Calculated properties

We ran r2SCAN on Ti2Ag (No. 139) and found that its magnetic moment per atom is 0.0 μ_B/atom.
We ran r2SCAN on Ca3Sn (No. 62) and found that its magnetic moment per atom is 0.0 μ_B/atom.
We ran HSE06 on B20 OsSi and found that its magnetic moment per atom is 0.0 μ_B/atom.
We ran r2SCAN on RuAl12 (No. 204) and found that its magnetic moment per atom is 0.0 μ_B/atom.